DFT results

rhombohedral PbSnTe2 in R3m, #160 / vdW-DF2 / calculated min. direct gap: 1.050 eV
hexagonal Sc3NiGa3Ge2 in P-62m, #189, (10-10) slab, t_film = 22.9 Å / HSE06 / work function: 3.52 eV
orthorhombic Cr2Co3Ni3S8 in F222, #22 / PET-OMat-S (machine-learned potential) / B_0: 55 GPa
tetragonal IrPt8 in I4/mmm, #139, (110) slab, t_film = 11.7 Å / v2-sregTM / average DOS within approximately ±0.2 eV of the Fermi level: 1.777 states/eV per atom
Y3ScO6 in Cmc21, Al substituting for Sc, 1 in 4 / HSE06 (remark: doubtful: a label or description may not fit the structure that was computed) / average distance from the impurity site to the 5 nearest atoms: 2.049 Å
K2PtCl6-type rubidium hexachlorozirconate, neutral H interstitial (H_i), 36-atom simulation cell / r2SCAN / displacement d_max of the most displaced host atom: 0.580 Å
monoclinic hafnium trisulphide in P21/m, #11, Zn substitutional on Hf (Zn_Hf), substituted fraction x = 1/12 / rev-vdW-DF2 / ΔE_sub: 5.52 eV
monoclinic Ta2TiNi3Al18 in C2, #5 / r2SCAN / mean atomic volume: 14.9 Å^3/atom
TaWS4 in P-6m2, neutral W vacancy, 24-atom cell / LAK / average DOS within approximately ±0.4 eV of the Fermi level: 0.566 states/eV per atom
monoclinic Ba4Bi2O in P21/m, #11, neutral Bi vacancy (V_Bi) (8-fold site), 28-atom host supercell, chemical potentials taken from the elemental phases / r2SCAN+D3(BJ) / E_form: 3.56 eV
trigonal HfNbTe4 in P-3m1, #164, neutral Nb vacancy (V_Nb), 24-atom host supercell, chemical potentials taken from the elemental phases / rVV10 / E_form: 1.76 eV
rhombohedral GaAl6Sb7 in R3m, #160, neutral Sb vacancy (V_Sb) (site 6 of 7), 42-atom simulation cell / HSE06 / calculated E_gap (HOMO-LUMO): 0.000 eV
hexagonal AuCu3 in P63/mmc, #194, neutral Cu vacancy (V_Cu), supercell of 24 atoms, under gold-rich conditions / LDA (remark: doubtful: it includes the strain energy of another functional's geometry) / E_form: 1.50 eV
triclinic ZnHg4SeTe4 in P1, #1 / Stillinger-Weber (force field) / polycrystalline shear modulus in the Voigt-Reuss-Hill approximation: 16.21 GPa / VRH-averaged elastic modulus E: 43.56 GPa / highest Γ-point phonon frequency of the simulation cell: 282.1 cm⁻¹ / alloy formation enthalpy from the I-4 parent compounds Zn5SeTe4 and Hg5SeTe4: 3.146 meV per atom / VRH Poisson's ratio: 0.344 / polycrystalline longitudinal sound velocity: 2.969 km s⁻¹
rhombohedral Sc4Pd2CuIn in R-3m, #166 / PBEsol / elastic modulus C33: 170.6 GPa / elastic modulus C44: 33.47 GPa / VRH Poisson's ratio: 0.343 / polycrystalline longitudinal sound velocity: 4.856 km s⁻¹ / aggregate shear-wave velocity V_S: 2.376 km s⁻¹ / Debye temperature (elastic): 301.8 K
TaIr2Ga, film with its surfaces parallel to the (100) planes, ~8 Å thick ({110} of the parent tetragonal lattice), outermost Ga replaced by Si / PBEsol / work function: 4.99 eV
Cd4SnSe5 in C2/m, neutral Se vacancy (site 3 of 3), 30-atom cell / HSE06 / average DOS within approximately ±0.4 eV of the Fermi level: 0.144 states/eV per atom
tetragonal Al2S2Se in I41md, #109 / r2SCAN / B_0: 33 GPa
tetragonal RbAuS2 in P4/mbm, #127 / r2SCAN / elastic modulus C44: 10.87 GPa / VRH Poisson's ratio: 0.282 / polycrystalline longitudinal sound velocity: 2.953 km s⁻¹ / aggregate shear-wave velocity V_S: 1.626 km s⁻¹ / Debye temperature (elastic): 180.3 K
SrCoGe2O6 in C2/c, (001) surface, 10.5 Å film / rigid-ion Morse (force field) / surface energy σ: 1.19 J m⁻²
RuPS in P21/c, (100) surface, 10.7 Å film / LDA / E_vac − E_CBM: 4.97 eV
monoclinic Sn8Ge3Si5 in Pm, #6, In substitutional on Sn (In_Sn) (site 7 of 8), substituted fraction x = 1/16 / PBEsol / ΔE_sub: 0.14 eV
rhombohedral Cd4ZnS5 in R3m, #160 / PBEsol / mean atomic volume: 23.6 Å^3/atom
filled β-Mn-type Mo3Pd2N, C substitutional on N (C_N), substituted fraction x = 1/4 / HSE06 / average DOS within approximately ±0.4 eV of the Fermi level: 0.437 states/eV per atom
ScVP2O8 in C2/m, neutral O vacancy (site 2 of 3), 36-atom cell / BLYP / calculated E_gap (HOMO-LUMO): 0.370 eV
hexagonal PdIn in P6/mmm, #191, neutral Pd interstitial (Pd_i), 36-atom simulation cell / r2SCAN / average DOS within approximately ±0.4 eV of the Fermi level: 0.376 states/eV per atom
monoclinic niobium diarsenide in C2/m, #12, W substitutional on Nb (W_Nb), substituted fraction x = 1/16 / HSE06 / calculated E_gap (HOMO-LUMO): 0.000 eV
rhombohedral BaVF6 in R-3m, #166, (11-20) slab, t_film = 11.1 Å / HISS / E_vac − E_CBM: 5.20 eV
monoclinic Au3Sn2Bi in P21/m, #11, (010) slab, t_film = 8.4 Å / r2SCAN / average DOS within approximately ±0.2 eV of the Fermi level: 0.398 states/eV per atom
tetragonal Hf3Mn2Ag in P4/mmm, #123, Zn substitutional on Ag (Zn_Ag), substituted fraction x = 1/4 / PBEsol / average DOS within approximately ±0.4 eV of the Fermi level: 0.904 states/eV per atom
trigonal Co2AlSi2 in P-3m1, #164, Mo substitutional on Co (Mo_Co), 8.33% Mo doping / r2SCAN / average DOS within approximately ±0.4 eV of the Fermi level: 0.381 states/eV per atom
tetragonal BaMg2AgZn in I4mm, #107, Cd substitutional on Ag (Cd_Ag), substituted fraction x = 1/9 / vdW-DF2 / average DOS within approximately ±0.4 eV of the Fermi level: 0.653 states/eV per atom